* CrPS3Te (space group C2/m): HSE (remark: doubtful: it includes the strain energy of another functional's geometry) E$_f$ -0.5 eV atom⁻¹
* IrGa4Al (space group I4/mcm): r²SCAN E$_f$ -0.3 eV atom⁻¹
* LaIrZn (space group P-62m): PET-OMat-S (machine-learned potential) E$_f$ -0.6 eV atom⁻¹
* ZrSSe (space group Pnma, orthorhombic): r²SCAN E$_f$ -1.6 eV atom⁻¹
* V$_3$WIr$_4$ (space group Imm2, orthorhombic): PET-OMat-S (machine-learned potential) E$_f$ -0.4 eV atom⁻¹
* Ag$_4$Co$_3$IrTe$_8$ (space group R$\bar{3}$m, rhombohedral): HSE (remark: doubtful: it includes the strain energy of another functional's geometry) E$_f$ -0.2 eV atom⁻¹
* Cu$_2$MoSe$_4$ (space group I$\bar{4}$2m, tetragonal): rVV10 E$_f$ -0.3 eV atom⁻¹
* ordered Hf$_{0.5}$Zr$_{1.5}$Se$_3$ (space group R3, rhombohedral): SG4 (remark: doubtful: it includes the strain energy of another functional's geometry) E$_f$ -1.4 eV atom⁻¹